First-principles data

| Compound | Case | Functional | Remark | Result |
|---|---|---|---|---|
| gaseous SnCl3(NHMe)⁺ | doublet, cation of: trichloro(methylamido)tin | ωB97X-D3(BJ) | the ion is at best metastable | center–ligand internuclear distance R(Sn–Cl) 2.245 Å; Sn–N distance 2.158 Å; min ∠Cl-Sn-Cl 116 °; maximum Cl-Sn-Cl angle 117 °; angle Cl-Sn-N 101 ° |
| gaseous SnCl(OEt)⁺ | doublet, cation of: chloro(ethoxo)tin | ωB97X-D3(BJ) | - | Sn–Cl distance 2.296 Å; Sn–O distance 2.263 Å; angle Cl-Sn-O 89 ° |